Calculated properties

compound & space group & case & theory & result \\
\hline
NaCoCl3 & Cc & - & PBE & mean atomic volume 30 Å3/atom \\
Mg2H2O & P-3m1 & orbitals: H Mg O & r2SCAN+rVV10 & energy of exfoliation 16.1 meV/Å²; H s contribution to the monolayer valence band maximum 84 %; Mg s contribution to the monolayer valence band maximum 0.0 %; O s contribution to the monolayer valence band maximum 0.0 %; O p contribution to the monolayer valence band maximum 13 %; H s contribution to the monolayer conduction band minimum 1 % \\